Simulation summary

- tetragonal titanium aluminide [P4/mmm], interstitial carbon, lowest-energy site, C coordinated by 2 Al and 4 Ti: r²SCAN (remark: run without spin, though r2SCAN would give the crystal moments) minimum C-Al distance 2.05 Å, minimum C-Ti distance 2.07 Å, shortest distance from C to any Ti site of the undistorted host lattice 1.99 Å
- cubic purple plague [Fm-3m], V_Al–C complex, C environment: 4 Al + 1 Au, off-lattice host Au: r²SCAN minimum C-Al distance 2.09 Å, minimum C-Au distance 2.33 Å, off-center displacement of C from the vacancy at the nearest ideal Au site 0.79 Å, shortest C–V_Al distance 3.1 Å